Crystal	Case	Method	Remark	Binding energy of N relative to a free N atom (positive if bound), Fermi level at the VBM of amorphous InGaZnO4 [eV]	Energy released on binding a free N atom, with the Fermi level at mid-gap of amorphous InGaZnO4 [eV]
O-deficient site (V_O) with added N close to the a-Al2O3/a-InGaZnO4 interface	1.5 Å into the amorphous InGaZnO4 from interface 1	HSE06 hybrid DFT	one site in one model; a nearby site is lower; a lower state of another sort isn't counted; a lower structure may be missing; the passivant doesn't stay bonded at the defect; includes a wider rearrangement of the stack; its depth differs with its charge; not checked against measurements	8.20	4.26